At the GGA-PBE level, MgCdZn3Se5 [R3m] shows a lattice constant a of 4.155 Å and a lattice constant c of 51.13 Å.

At the r2SCAN+D3(BJ) level, an aluminum-on-germanium substitution in zinc-blende GeC [F-43m, no. 216] (1 in 16) (remark: doubtful: it includes the strain energy of another functional's geometry) shows a substitution energy of 0.14 eV.

At the PET-MAD-S 1.6 (machine-learned potential) level, Zn3Hg3Te5Se [P31m, no. 157] shows a bulk modulus of 43 GPa.

At the SevenNet-l3i5 (machine-learned potential) level, In4AlGaPAs5 [Cm] shows a volume of 27.0 Å³/atom.

According to RPBE, Ta2VScO8 [Imm2, no. 44] (remark: doubtful) has a density of states within about 0.4 eV of the Fermi level of 0.261 states/eV per atom and a spin polarisation near the Fermi level of 99.66 %.

At the r²SCAN level, a neutral Hf vacancy (site 1 of 2) in Hf6C5 [C2/m] (33-atom cell, C-rich) shows a defect formation energy of 5.30 eV.

According to DFT-LDA, a (11-20)-oriented surface of CuPt-ordered In0.5Ga0.5Sb (8.9 Å film) (remark: doubtful: it includes the strain energy of another functional's geometry) has a surface energy of 0.53 J/m2.

According to r²SCAN, AlFe2Mo [I4/mmm, no. 139] has a density of states within about 0.4 eV of the Fermi level of 0.567 states/eV per atom and a largest spin moment on one atom of 2.190 μB.